Zr2As3PS12 in Pm (+2.25% shear strain between [001] and [010]) was studied in r²SCAN+D3(BJ) (remark: without LO-TO splitting), where its top optical phonon equals 631 cm⁻¹.